DFT results

We ran r2SCAN on Ga5PBi3Sb (space group Imm2) and found that its crystal density is 6.516 g/cc, its ⟨dNN⟩ is 2.633 Å, its cell length a is 4.328 Å, its unit cell dimension b is 4.329 Å, its cell length c is 30.69 Å and its average distance from the Bi site to its 4 nearest neighbors is 2.713 Å.

We ran r2SCAN on VTi5CN5 (space group P3m1) and found that its crystal density is 5.460 g/cc, its ⟨dNN⟩ is 2.103 Å, its cell length a is 2.991 Å, its cell length c is 14.62 Å and its average distance from the V site to its 6 nearest neighbors is 2.086 Å.

Experiment gives SiSe2 (phase not stated) a density of 3.665 g/cm³. We ran HSE06 on silicon diselenide (SiSe2) (space group Ibam) and found that its crystal density is 3.434 g/cc, its ⟨dNN⟩ is 2.276 Å, its cell length a is 6.407 Å, its unit cell dimension b is 14.11 Å, its cell length c is 11.95 Å and its average distance from the Se site to its 2 nearest neighbors is 2.293 Å.

We ran r2SCAN on GaZn3Mn4Si4 (space group Amm2) and found that its crystal density is 5.978 g/cc, its ⟨dNN⟩ is 2.454 Å, its cell length a is 5.291 Å, its unit cell dimension b is 5.290 Å, its cell length c is 11.87 Å and its average distance from the Si site to its 9 nearest neighbors is 2.550 Å.

We ran r2SCAN on Ti3Co2PtGe3 (space group R32) and found that its crystal density is 8.714 g/cc, its ⟨dNN⟩ is 2.476 Å, its cell length a is 7.143 Å, its cell length c is 8.727 Å, its mean nearest-neighbour (NN) distance of platinum for a coordination number of 3 is 2.458 Å and its mean nearest-neighbour (NN) distance of cobalt for a coordination number of 3 is 2.344 Å.

As measured, unstrained CdSe (zincblende, F-43m) has a density of 5.74 g/cm³ (300 K). We ran r2SCAN on zinc-blende CdSe (space group F-43m) (+1% biaxial strain in the (110) plane) and found that its crystal density is 5.442 g/cc, its ⟨dNN⟩ is 2.664 Å, its smallest first-neighbour distance of selenium is 2.664 Å, its longest Se bond length in the first coordination shell is 2.670 Å and its (110) out-of-plane strain is -0.995 %.

When Zr2Hf2O (space group P4/mmm) is calculated with r2SCAN, the crystal density is 9.969 g/cc, the ⟨dNN⟩ is 2.441 Å, the cell length a is 4.489 Å, the cell length c is 4.592 Å and the average distance from the O site to its 6 nearest neighbors is 2.262 Å.

When BiLa2O3 (space group C2/m) is calculated with PBEsol, the crystal density is 6.637 g/cc, the ⟨dNN⟩ is 2.571 Å and the mean nearest-neighbour (NN) distance of bismuth for a coordination number of 6 is 3.712 Å.

We ran PBEsol on MoNiGe (space group P-6m2) and found that its crystal density is 9.509 g/cc, its ⟨dNN⟩ is 2.477 Å, its cell length a is 4.074 Å, its cell length c is 2.761 Å and its average distance from the Ge site to its 11 nearest neighbors is 2.631 Å.

We ran r2SCAN on RhCdIn (space group Imma) and found that its crystal density is 8.747 g/cc, its ⟨dNN⟩ is 2.734 Å, its cell length a is 6.002 Å, its unit cell dimension b is 6.470 Å, its cell length c is 6.457 Å and its mean nearest-neighbour (NN) distance of indium for a coordination number of 4 is 2.734 Å.

We ran PBEsol on BAl2P2Sb (space group P3m1) and found that its crystal density is 3.479 g/cc, its ⟨dNN⟩ is 2.220 Å, its cell length a is 3.804 Å, its cell length c is 9.463 Å and its average distance from the B site to its 4 nearest neighbors is 2.239 Å.

When V2BiInO8 (space group I-4m2) is calculated with r2SCAN, the crystal density is 5.787 g/cc, the ⟨dNN⟩ is 1.805 Å, the cell length a is 7.066 Å, the cell length c is 6.364 Å, the mean nearest-neighbour (NN) distance of bismuth for a coordination number of 8 is 2.409 Å and the mean nearest-neighbour (NN) distance of indium for a coordination number of 8 is 2.336 Å.

When GaNi2Co (space group P4/mmm) is calculated with r2SCAN, the crystal density is 9.018 g/cc, the ⟨dNN⟩ is 2.506 Å, the cell length a is 3.609 Å, the cell length c is 3.478 Å and the average distance from the Co site to its 12 nearest neighbors is 2.521 Å.

When Ni2Y3O6 (space group I4/mmm) is calculated with PBEsol, the crystal density is 6.224 g/cc, the ⟨dNN⟩ is 2.059 Å, the cell length a is 3.789 Å, the cell length c is 17.85 Å and the average distance from the Y site to its 8 nearest neighbors is 2.418 Å.

We ran r2SCAN on GaIn3N3Sb (space group Pm) and found that its crystal density is 6.258 g/cc, its ⟨dNN⟩ is 2.160 Å, its cell length a is 6.325 Å, its unit cell dimension b is 3.440 Å, its cell length c is 7.084 Å and its lattice angle β of the conventional cell is 95.72 °.

We ran r2SCAN on ordered Ba0.5Sr0.5Au (space group P4/mmm) and found that its crystal density is 8.662 g/cc, its ⟨dNN⟩ is 3.340 Å, its cell length a is 3.912 Å, its cell length c is 7.751 Å and its average distance from the Sr site to its 8 nearest neighbors is 3.301 Å.

We ran r2SCAN on CuPd5 (space group P-62m) and found that its crystal density is 11.38 g/cc, its ⟨dNN⟩ is 2.706 Å, its cell length a is 4.719 Å, its cell length c is 4.508 Å and its average distance from the Cu site to its 12 nearest neighbors is 2.730 Å.

When NiGa2Se4 (space group I-4) is calculated with PBEsol, the crystal density is 5.484 g/cc, the ⟨dNN⟩ is 2.346 Å, the cell length a is 5.356 Å, the cell length c is 10.85 Å and the average distance from the Ni site to its 4 nearest neighbors is 2.311 Å.

When Ga3IrY2 (space group Cm) is calculated with PBEsol, the crystal density is 8.348 g/cc, the ⟨dNN⟩ is 2.679 Å, the cell length a is 10.28 Å, the unit cell dimension b is 4.265 Å, the cell length c is 6.997 Å and the lattice angle β of the conventional cell is 131.3 °.

We ran PBEsol on In2Ga3N5 (space group Imm2) and found that its crystal density is 6.553 g/cc, its ⟨dNN⟩ is 1.982 Å, its cell length a is 3.303 Å, its unit cell dimension b is 16.74 Å, its cell length c is 4.664 Å and its average distance from the In site to its 4 nearest neighbors is 2.134 Å.

When Sb2AlAs3 (space group P-3m1) is calculated with r2SCAN, the crystal density is 6.118 g/cc, the ⟨dNN⟩ is 2.777 Å, the cell length a is 3.993 Å, the cell length c is 9.735 Å and the average distance from the Sb site to its 6 nearest neighbors is 2.890 Å.

When VNbLu2O8 (space group I-4) is calculated with HSE06, the crystal density is 7.309 g/cc, the ⟨dNN⟩ is 1.871 Å, the cell length a is 5.076 Å, the cell length c is 10.96 Å, the mean nearest-neighbour (NN) distance of vanadium for a coordination number of 4 is 1.719 Å and the mean nearest-neighbour (NN) distance of niobium for a coordination number of 4 is 1.856 Å.

We ran r2SCAN on Rb2H2Se (space group C2/c) and found that its crystal density is 3.210 g/cc, its ⟨dNN⟩ is 2.311 Å, its cell length a is 10.00 Å, its unit cell dimension b is 5.697 Å, its cell length c is 9.787 Å and its lattice angle β of the conventional cell is 110.8 °.

When LiMgN (F-43m) is measured, a = 4.97 Å (filled zincblende). When LiMgN (antifluorite type) is measured, the density is 2.41 g/cm³. When α-lithium magnesium nitride (space group F-43m) is calculated with PBEsol, the crystal density is 2.456 g/cc, the ⟨dNN⟩ is 2.150 Å, the cell length a is 4.965 Å and the average distance from the N site to its 8 nearest neighbors is 2.150 Å.